otherwise H-covered 4H-SiC(0001), reaction SiHCl(g) → SiHCl* (addition to dangling bonds; one Si atom bonds to the bare site) at a bare Si atom, a neighbouring Si bears H, 0.98 nm² cell / r2SCAN+rVV10 (remark: not checked against measurements) / reaction energy (from the separated reactants to the product) -2.29 eV